Simulation summary

| crystal | symmetry | method | result |
|---|---|---|---|
| WMo2Fe | Cmmm | r²SCAN | formation energy from the elements 0.09 eV atom⁻¹ |
| Cd4MgTe5 | R3m, no. 160 | r²SCAN+rVV10 shifted to the HSE06 gap | ordinary refractive index at 589 nm 2.93; RI at 589 nm (along c) 2.92 |